Simulation summary

Crystal & System & Theory & Remark & Average reaction energy from zero to this coverage [eV] \\
\hline
clean Ag(111) surface after uptake of 1.2 H atoms/nm² & reaction 1/2 H2(g) → H(surface), surface unit cell of 0.86 nm² & r2SCAN+rVV10 & this method missed its lab check & 0.09 \\